DFT results

When an O atom (bonded to 1 Ga and 3 Zn; 3.93 Å from the defect) at interstitial H (charge +1; as a hydroxyl; nearest metals Ga at 2.3 Å, Zn at 2.5 Å, Zn at 2.7 Å, In at 2.8 Å and In at 3.5 Å) in melt-quenched amorphous InGaZnO4 (quench rate 270 K/ps) is calculated with HSE06 on r²SCAN geometries (remark: such values missed their lab check; a learned potential made the glass; includes a lasting rearrangement of the glass), the ¹⁷O NMR quadrupolar coupling parameter C_Q is -2.89 MHz.